DFT results

Within LAK on r²SCAN geometries, an O atom (bonded to 2 In, 1 Ga and 1 Zn; 3.64 Å from the defect) at interstitial H (charge -1; as a hydroxyl; nearest metals In at 2.5 Å, In at 2.7 Å, Zn at 2.8 Å, In at 2.8 Å and In at 3.1 Å) in amorphous InGaZnO4 with a low mass density of 5.24 g cm⁻³ (remark: such values missed their lab check; a learned potential made the glass; metals trap two of the electrons, and in HSE06 such forms are almost never as stable as charge +1; includes a lasting rearrangement of the glass) is found to have a ¹⁷O NMR quadrupolar coupling parameter C_Q of 5.38 MHz.